Calculated properties

formula, space group, case, method, remark, result
Sc2ZrTaN4, P2/m, +1.5% uniaxial strain along [001], PBEsol, -, V/N 11 Å³ per atom
CoCu, P-3m1, -, PBEsol, -, V/N 11 Å³ per atom
CaPdO₃, P6₃/mmc, at a pressure of 8 GPa, PBEsol, -, hole effective mass m_h* harmonically averaged over directions 1.865 m0
RhCo₃N, Pm3̄m, -, r²SCAN+SOC, -, DOS within ~0.2 eV of E_F 0.910 states/eV per atom; maximum local spin moment 1.808 Bohr magnetons; maximum absolute local orbital moment 0.099 Bohr magnetons
RbCuMnTe₂, I4̄m2, uniaxial strain ∥ [001]: -2.4%, HSE06, -, V/N 30 Å³ per atom
Sc2SbTe, R-3m, -, PBEsol, -, V/N 25 Å³ per atom
Hf₃C₂Sb, P6₃/mmc, biaxially strained by +1.5% in the (0001) plane, r2SCAN, -, calculated energy gap 0.0 eV
Ca₂Ge₄Se₃S₃, P2/m, same cell size and shape as Ca₂Sn₄Se₃S₃, HSE06, -, calculated smallest direct gap 1.117 eV; hole effective mass m_h* harmonically averaged over directions 0.277 m0
HfTaSeTe₃, Pm, "under biaxial strain of +2% in the (001) plane, other dimensions fixed", optB88-vdW, -, DOS within ~0.2 eV of E_F 0.486 states/eV per atom
ordered Ta₀.₅Nb₀.₅N, Imm2, -, PET-MAD-S 1.6 (machine-learned potential), -, polycrystalline shear modulus in the Voigt-Reuss-Hill approximation 215.4 GPa; isotropic Young's modulus in the Voigt–Reuss–Hill (VRH) scheme 512.0 GPa; isotropic Poisson ratio (VRH) 0.189; v_L (polycrystal) 6.960 km/s; transverse elastic wave velocity in the polycrystal 4.311 km/s; elastic-constant Debye temperature T_D 640.0 K
Fe₂Co₅Ni₃, P3m1, -, r2SCAN, -, DOS within ~0.2 eV of E_F 0.794 states/eV per atom; DOS spin polarization near E_F -67.74 %; maximum local spin moment 2.816 Bohr magnetons
Ag₂Bi₂O₂SSe, P4mm, -, evGW0@r²SCAN, -, calculated energy gap 1.1 eV
Mg3La4Ge, P4/mmm, +1% biaxial strain in the (110) plane, HSE06, -, calculated energy gap 0.0 eV
Ag₂NiCuAl₆, Amm2, -, HSE06, doubtful, DOS within ~0.2 eV of E_F 0.191 states/eV per atom
GeSi₅, P3̄m1, uniaxial strain ∥ [0001]: +1%, GFN1-xTB (tight binding), -, conduction-band effective mass 0.34 m0
ZrPd₂Cu, I4/mmm, biaxially strained by -1.5% in the (110) plane, r2SCAN, -, V/N 15 Å³ per atom